Calculated properties

When the dissociation of adsorbed CH2NCH into adsorbed CH2N and CH on the Si-terminated TaSi2(10-12) surface is calculated with r²SCAN+rVV10//rev-vdW-DF2 (remark: the same calculation in rev-vdW-DF2 missed its lab check; the surface itself rearranges; the barrier may be far too high, as the path may not begin at the reactant's lowest pose), the activation barrier relative to the adsorbed reactant is 1.04 eV.
When normal In-O bond near the interface of a-HfO2 on a-In2O3 (1.1 Å into the amorphous In2O3 from interface 2, total charge 0, reaction: In-O + H2 → In-H + H-O) is calculated with HSE06 + transition-state theory with a kT/h prefactor (remark: one path at one site in one model; an end point may not be fully relaxed; not checked against measurements), the log10 kf (kf in s⁻¹, ZPE-corrected) at 125 °C is 10.8, the log10 kf (kf in s⁻¹, ZPE-corrected) at 400 °C is 11.9, the log10 kr (s⁻¹, ZPE-corrected, T = 125 °C) is 5.5 and the log10 kr (s⁻¹, ZPE-corrected, T = 400 °C) is 8.8.
When perovskite-type SrTiO3 in which hafnium replaces 1 of the titanium atoms in 4 formula units ((110) layer biaxially strained by +2%, P1 space group, pseudocubic a axis no longer than b) is calculated with DFT (PBEsol) (remark: not checked against measurements; for one orientation of the dopants), the cell parameter a is 3.949 Å, the cell parameter along the b axis is 3.955 Å, the length of lattice vector c is 4.021 Å, the cell volume per formula unit is 62.77 Å^3, the average cation–anion–cation bond angle between linked octahedra is 166.4 deg and the maximum lattice angle deviation from 90° is 2.0 deg.
When the reaction RuO4 → RuO4* (in which the surface's Si-N bond parts) at a full inhibitor layer of hexafluoroacetylacetone (enol) (bound by Hhfac + NH2* → C5HO2F6* + NH3; 1.7 per nm²), less one molecule per cell, on amorphous Si3N4 with 4.3 NH2 and 4.3 NH per 100 Å² of surface (surface cell area 1.16 nm², p = 10 Pa) is calculated with transition-state theory on r²SCAN+rVV10 (remark: not checked against measurements; a structure isn't fully relaxed; from a constrained structure, not a true saddle; its edge-sharing tetrahedra may be unusually reactive; one patch of a glass that a learned potential made; the slab has a lower form; with estimated vibrations), the log10 of the pre-exponential factor for the reaction from the adsorbed state in s⁻¹ at 250 °C is 12.3 and the log10 of the rate constant from the adsorbed state in s⁻¹ at 250 °C is -19.1.
We ran r²SCAN+rVV10 on a free-standing (001) film of 8 cation layers cut from monoclinic (P21/c) Hf0.5Zr0.5O2 (Hf and Zr in alternate planes, with 2 H2O taken up on each face per 27 Å² cell) (remark: not checked against measurements; sensitive to the arrangement of H) and found that its separation of cation layers 1 and 2 (layer 1 at the face with the higher vacuum level) is 2.628 Å, its separation of cation layers 2 and 3 (layer 1 at the face with the higher vacuum level) is 2.603 Å, its separation of cation layers 3 and 4 (layer 1 at the face with the higher vacuum level) is 2.603 Å, its separation of cation layers 4 and 5 (layer 1 at the face with the higher vacuum level) is 2.600 Å, its separation of cation layers 5 and 6 (layer 1 at the face with the higher vacuum level) is 2.602 Å and its separation of cation layers 6 and 7 (layer 1 at the face with the higher vacuum level) is 2.602 Å.
When a single Al_Mo defect on a site 4.0 Å under the stepped (321) surface of Mo is calculated with RPBE on rescaled rev-vdW-DF2 geometries (remark: the same calculation in rev-vdW-DF2 missed its lab check on pure metals), the substitution energy E_sub (Al on the Mo site, elemental solid reference states) is -0.50 eV.
We ran HSE06 on r²SCAN+rVV10 geometries on the 8-formula-unit cell of brookite TiO2 with 1 Hf substituted for Ti (SG P1, stress = 0) (remark: not checked against measurements; the brookite cell's phonons weren't tested) and found that its calculated E_gap is 4.0 eV.
When the Si-Y pair (SiHf–YHf) in monoclinic HfO2 (#14) (charge -1, C1 symmetry, local vibrational mode: the highest of 3, mainly a stretch of O-Si) is calculated with DFT (r2SCAN) (remark: the structure may be metastable in r2SCAN), the fractional contribution to the kinetic energy of the mode from one oxygen atom located 1.63 Å from the defect silicon is 0.50, the proportion of the vibrational mode's kinetic energy localised on the silicon of the defect is 0.36, the fractional contribution to the kinetic energy of the mode from one oxygen atom located 1.66 Å from the defect silicon is 0.04 and the fractional contribution to the kinetic energy of the mode from one oxygen atom located 1.64 Å from the defect silicon is 0.04.
We ran rev-vdW-DF2 on CH2C(CH2)NH2 on δ-Ni2Si(100), Ni-terminated, in the b < a < c axis setting and found that its minimum adsorbate–surface C–Ni distance is 2.02 Å, its minimum adsorbate–surface N–Ni distance is 2.07 Å, its longest C-C bond length in the adsorbate is 1.46 Å and its d(C–N) in the adsorbate is 1.46 Å.
When an O atom (bonded to 2 In and 2 Ga; 3.38 Å from the defect) at interstitial H (charge -1; as a hydroxyl; nearest metals Zn at 2.7 Å, In at 2.7 Å, Ga at 3.0 Å, Ga at 3.1 Å and In at 3.2 Å) in InGaZnO4 (amorphous, low density, 5.24 g/cm³) is calculated with DFT (r2SCAN) (remark: not checked against measurements; a learned potential made the glass; metals trap two of the electrons, and in HSE06 such forms are almost never as stable as charge +1; includes a lasting rearrangement of the glass; without the cell's charged background, about 0.2 eV higher per unit of positive charge; with the core hole its sign may differ), the initial-state O 1s core-level binding energy shift relative to the O average in the defect-free film is 0.51 eV and the O 1s binding energy shift in the initial-state approximation, relative to the same atom without the defect is 0.11 eV.
We ran transition-state theory on r²SCAN+rVV10 on one Kr atom in a-SiBCN (8 at.% H, Si28B24N54C8H10 supercell) (at one cell's bottleneck, in a ring of 5 Si, 2 B, 2 C and 5 N atoms, centred 1.85 Å from the nearest atom of the undisturbed glass, closest contact Kr to B 2.52 Å) (remark: not checked against measurements; the glass is a bond-switching model; may hold only below about 10^5 Pa; uncertain by an order of magnitude or more; a real film may be far more permeable) and found that its log10(P in mol/m/s/Pa) for the given cell, dilute-gas regime, 25 °C is -48.8.
When N,N'-diisopropylformamidine adsorbed on bare Cu(111) (coverage 0.67 per nm², intact) is calculated with r²SCAN+rVV10, the total Bader charge summed over the adsorbate atoms, net of nuclear charge is 0.04 e and the adsorption-induced work function change is -1.15 eV.
When Cl on Se's site in Ge4Se3S (P-1) (an ordered alloy, on the 2i site with 3 Ge neighbours at a mean 2.56 Å, with the pure elements as reservoirs) is calculated with r²SCAN+rVV10 with HSE06 band edges (remark: not checked against measurements), the E_form (EF at midgap) is -0.16 eV and the ground-state defect charge for EF − EV = Eg/2 is 1 e.
We ran r²SCAN+rVV10 on vacancy-compensated, anion-doped Pca2₁ HfO2 with N on 3.12% of anion sites and 1.56% of O sites empty ((111)-oriented layer strained -2% along both in-plane axes, Hf32O61N2 cell) and found that its mean qB(Hf) is 2.71 e, its mean qB(O) is -1.36 e and its mean qB(N) is -1.73 e.
When the gas-phase protolysis SiHCl3 + CH3OH → SiHCl2OCH3 + HCl is calculated with CCSD(T)//ωB97X-D3(BJ) (remark: the same calculation in ωB97M-V missed its lab check on activation energies), the enthalpy of the singlet transition state relative to the separated reactants at 298 K is 52.8 kJ mol⁻¹.
When the gas-phase dissociative electron attachment e⁻ + SiF3(OSiMe3) → SiF2(OSiMe3)⁻ + F is calculated with PBE0-D3(BJ)//ωB97X-D3(BJ) (remark: not checked against measurements), the thermodynamic energy threshold E_thr at 0 K is 4.86 eV.
We ran transition-state theory on r²SCAN+rVV10 on MoO2Cl2 adsorbed on 4H-SiC(0001) with 1 ML of OH (one atop each surface Si) (in-plane cell area 0.98 nm²) (remark: not checked against measurements; on the hexagonally stacked one of this polytype's two terraces) and found that its log10[k_des,mol (s⁻¹)] at 150 °C is 12.4.
We ran rev-vdW-DF2//r²SCAN+rVV10 on HNEt2 adsorbed on α-cristobalite SiO2(101) with 2.4 OSiMe3 and 2.4 OH per nm² (non-dissociative adsorption, θ = 0.61 nm⁻²) (remark: not checked against measurements; distant slab atoms move, so it may depend on the cell's size; one of several forms of this termination) and found that its ΔE_ads (negative means binding) is -0.77 eV.
We ran r²SCAN+rVV10 on wurtzite GaN containing 33.3 at.% gadolinium relative to total cations ((0001) film, +2% biaxial strain, one Ga32Gd16N48 SQS) and found that its (Z*11 + Z*22)/2 of Ga, mean, with axis 3 along c is 2.76 e, its mean BEC of Ga along c is 2.80 e, its (Z*11 + Z*22)/2 of Gd, mean, with axis 3 along c is 3.17 e, its mean BEC of Gd along c is 3.55 e, its (Z*11 + Z*22)/2 of N, mean, with axis 3 along c is -2.90 e and its mean BEC of N along c is -3.05 e.
When an In atom (bonded to 5 O; 3.98 Å from the defect) at an O vacancy (charge 0; the missing O was bonded to 2 In, 1 Ga and 1 Zn; nearest metals In at 1.5 Å, In at 1.7 Å, Ga at 2.3 Å, Zn at 2.9 Å and Ga at 3.4 Å) in a-In–Ga–Zn–O with cation ratio In:Ga:Zn = 3:1:2 is calculated with DFT (r2SCAN) (remark: such values missed their lab check, which had only other elements; a learned potential made the glass; includes a lasting rearrangement of the glass), the QCC C_Q for In-115 is -227 MHz and the quadrupole asymmetry parameter η is 0.14.
We ran r²SCAN+rVV10 with HSE06 band edges on interstitial Pt in zinc-blende InAs (F-43m) (remark: a lower state may be missing; a further charge may be stable; this method missed its lab check) and found that its highest stable charge state is 1 e and its lowest thermodynamically stable charge state is 0.00 e.
We ran HSE06 + Boltzmann transport with a constant relaxation time on CaPt2 (P63/mmc) (r2SCAN structure) (remark: the same calculation in r2SCAN missed its lab check on Hall coefficients for a constant mean free path; a component's sign depends on the scattering that is assumed) and found that its ordinary Hall coefficient for B ∥ a and ωcτ ≪ 1 at 295 K (RH < 0 for electrons) is -9.75 ×10⁻¹⁰ m³/C, its low-field ordinary Hall coefficient RH at 295 K for B ∥ c is 6.34 ×10⁻¹⁰ m³/C and its directionally averaged low-field Hall coefficient R0 at T = 295 K is -4.39 ×10⁻¹⁰ m³/C.
We ran LDA on r²SCAN+rVV10 geometries on an unsupported 6-cation-layer ZrO2 (100) slab cleaved from the antipolar Pbca phase (Miller indices referred to a 10.1 × 5.3 × 5.1 Å cell, NH substituted for O, 2 per 27 Å² surface cell on each side) (remark: not checked against measurements) and found that its surface energy σ (mean of both faces, relative to the crystal and free NH3 and H2O at 0 K) is 2.9 J/m2, its relative energy (references: monoclinic P21/c bulk, free NH3 and free H2O, 0 K) is 827.7 meV per cation, its bulk energy of the parent phase with respect to monoclinic P21/c bulk is 26.4 meV per cation and its formation energy per NH replacing one O of the pristine slab, using NH3 and producing H2O (negative if favorable) is 0.776 eV.
We ran LC-ωPBE-D3(BJ)/SMD//B3LYP-D4 on the aqueous cleavage of the Si-N bond of SiF3-NHSiH3 (a cluster model of silicon nitride) by HCl (3 further explicit waters, etchant at 1 mol/L, its parts already together, associative path) (remark: this method missed its lab check) and found that its G(product complex) − G(separated reactants) at 25 °C is -25.3 kJ mol⁻¹.